Computed values

Sr2SnSi2 (space group P2/m) / PBEsol / density of states within about 0.4 eV of the Fermi level: 0.417 states/eV per atom / highest zone-centre vibration of the computed cell: 426.3 cm⁻¹